First-principles data

| compound | space group | case | method | remark | result |
|---|---|---|---|---|---|
| delafossite ScCuO₂ | R3̄m, rhombohedral | - | DFT-PBE | doubtful | hole effective mass (harmonic mean over directions) 0.912 mₑ |
| orthorhombic ScInAlN₃ | Imm2, orthorhombic | uniaxial [001] strain of +0.8% | AM05 | - | hole effective mass (harmonic mean over directions) 0.495 mₑ |
| cubic LaPtSb | F4̄3m, cubic | - | DFT-PBEsol | doubtful: the gap is so narrow that the bands may be inverted | hole effective mass (harmonic mean over directions) 0.071 mₑ |
| BaSrHf2O6 | P4/mmm | +3.6% shear strain between [110] and [001] | DFT-PBEsol | doubtful | hole effective mass (harmonic mean over directions) 1.240 mₑ |
| ZrPtS₂Se₂ | - | sheet | DFT-r2SCAN | - | hole effective mass (harmonic mean over directions) 0.706 mₑ |
| Bi₂Sb₂S₃Te₂Se | - | sheet | DFT-PBEsol | - | hole effective mass (harmonic mean over directions) 0.297 mₑ |
| rhombohedral Cd₂Zn₃S₅ | R3m, rhombohedral | -3% (112̄0) biaxial strain | DFT-PBEsol | - | hole effective mass (harmonic mean over directions) 0.420 mₑ; elastic strain energy 13.68 meV atom⁻¹; ⟨σ_∥⟩ (tension positive) -3.176 GPa |
| tetragonal PbTi₂SnO₆ | P4/mmm, tetragonal | - | DFT (LDA) | - | hole effective mass (harmonic mean over directions) 0.383 mₑ |